First-principles data

According to DFT (r2SCAN), the (103) surface of AgInSbS4 in Imma (ending in half a plane of Sb over 3 S) has a work function of 5.68 eV. According to DFT (r2SCAN), the (0 1 1) surface of SrPtAuAl5 in Imm2, #44 (Al termination above Au) has a work function of 4.48 eV. At the DFT (r2SCAN) level, the (0 0 1) surface of L10 FeNi in P4/mmm, #123 (Ni termination above Fe) shows a work function of 4.44 eV. At the DFT (r2SCAN) level, the (0 0 1) surface of Zr4NiP in P4/mcc, #124 (half a plane of NiP termination above 4 Zr) shows a work function of 4.05 eV. At the DFT (r2SCAN) level, the (1 1 0) surface of antiperovskite Mn3AgN in Pm-3m, #221 (2 Mn termination above MnAgN) shows a work function of 3.96 eV. According to DFT (r2SCAN), the (001) surface of SrLa3Cr4O12 in Cm (ending in O over Cr2O2, O and La2O2) has a work function of 4.87 eV. According to DFT (r2SCAN), the (001) surface of Mn2CoGa in Imm2 (ending in Ga over Mn) has a work function of 4.49 eV. According to DFT (r2SCAN), the (1 1 0) surface of CaIrZn3 in P4/nmm, #129 (half a plane of CaZn termination above IrZn2) has a work function of 2.69 eV. At the DFT (r2SCAN) level, the (1 1 1) surface of C15 HoIr2 (half a plane of Ho termination above Ir) shows a work function of 3.81 eV. According to r2SCAN+rVV10, the (10-11) surface of HgGaSbTe in R3m, #160 (Te termination above Ga) has a work function of 4.71 eV. At the DFT (r2SCAN) level, the (1 0 0) surface of PtIn2 in Fm-3m, #225 (half a plane of Pt termination above 2 In) shows a work function of 4.51 eV. According to DFT (r2SCAN), the (0 0 1) surface of EuAuIn2 in Cmcm, #63 (half a plane of In termination above EuAu) has a work function of 3.71 eV. According to DFT (r2SCAN), the (0 1 0) surface of LiRuO2 in Pnnm, #58 (half a plane of O termination above LiRu) has a work function of 6.12 eV. At the DFT (r2SCAN) level, the (10-10) surface of GdAgSi in P-62m, #189 (half a plane of GdAgSi termination above Ag) shows a work function of 3.60 eV. According to r2SCAN+rVV10, the (0001) surface of Ba4IrCuZn2 in P-6m2 (ending in Ba over CuZn) has a work function of 2.57 eV. According to DFT (r2SCAN), the (1 1 1) surface of antiperovskite La3InC (La3In termination above C) has a work function of 3.01 eV. At the DFT (r2SCAN) level, the (10-10) surface of CaIr2P2 in P3221, #154 (P termination above Ca) shows a work function of 3.80 eV. According to DFT (r2SCAN), the (1 0 1) surface of ThCr2Si2-type PuCo2Si2 (half a plane of Pu termination above Co) has a work function of 3.14 eV. At the DFT (r2SCAN) level, the (1 1 1) surface of Ni2FeO4 in Fd-3m, #227 (2 O (out of 3 O) termination above Fe) shows a work function of 5.59 eV. At the DFT (r2SCAN) level, the (0 1 1) surface of La3Ni3Si7 in Amm2, #38 (half a plane of La termination above Si, Ni, Si, La, Si and Ni) shows a work function of 3.40 eV. According to DFT (r2SCAN), the (0001) surface of SmZnSn in P63/mmc, #194 (Zn termination above Sn) has a work function of 4.71 eV. According to DFT (r2SCAN), the (131) surface of Y3Ir2PdIn2Sn in Amm2 (ending in 0.5 Pd (out of PdIn) over 2 Ir) has a work function of 3.84 eV. According to DFT (r2SCAN), the (1 0 1) surface of LaNi2In in Pmma, #51 (half a plane of Ni termination above La) has a work function of 2.98 eV. According to DFT (r2SCAN), the (1 0 0) surface of cubic Laves phase YbIr2 (2 Ir termination above Yb) has a work function of 4.74 eV. At the DFT (r2SCAN) level, the (0 0 1) surface of copper manganite in I41/amd, #141 (half a plane of Cu termination above 2 O) shows a work function of 4.52 eV. According to r2SCAN+rVV10, the (1 1 0) surface of BiAsSe in C2/m, #12 (Se termination above BiAs) has a work function of 4.81 eV. At the DFT (r2SCAN) level, the (1 1 0) surface of CoPt8 in I4/mmm, #139 (3 Pt termination above CoPt2) shows a work function of 5.62 eV. At the DFT (r2SCAN) level, the (310) surface of UFe4P12 in Im-3 (ending in P over 2 Fe) shows a work function of 4.77 eV. At the DFT (r2SCAN) level, the (1 0 0) surface of Sc4Mg3Ni in P4/mmm, #123 (Mg3Ni termination above 4 Sc) shows a work function of 3.78 eV. According to DFT (r2SCAN), the (21-30) surface of η-Cu2In in P63/mmc (ending in half a plane of Cu over CuIn) has a work function of 4.30 eV. According to DFT (r2SCAN), the (10-10) surface of NiTa3S6 in P6322 (ending in half a plane of Ta2S4 over NiTa2S4) has a work function of 4.53 eV. At the DFT (r2SCAN) level, the (011) surface of MnCoAl12 in Amm2 (ending in Al over 2 Al, 2 Al, Al and Mn) shows a work function of 4.09 eV.